Computed values

Q: What does r2SCAN with HSE06 band edges give for Ti3Cu4 on Ga2AsP(110) (remark: this method failed its lab check)?
A: The Schottky barrier height for electrons is 1.00 eV and the Schottky barrier height for holes is 0.81 eV.

Task: estimate the r2SCAN with HSE06 band edges result for H-terminated diamond(110) covered by Ti₂AlN (remark: this method failed its lab check).
Answer: Schottky barrier height for electrons 4.82 eV and Schottky barrier height for holes 0.47 eV

Task: estimate the r2SCAN+rVV10 with HSE06 band edges result for I4/mcm Co2B(110) on P2/c LuTaO4(11-1) (remark: this method failed a lab check: a barrier's change between two metals on one substrate).
Answer: Schottky barrier height for electrons 1.86 eV and Schottky barrier height for holes 3.85 eV

Q: What does r2SCAN with HSE06 band edges give for gallium arsenide (001) covered by molybdenum disilicide (remark: this method failed a lab check: a barrier's change between two contacts on one III–V crystal; this method failed a lab check: a barrier's change between two nitrides or other such compounds on Si or Ge)?
A: The Schottky barrier height for electrons is 0.72 eV and the Schottky barrier height for holes is 0.51 eV.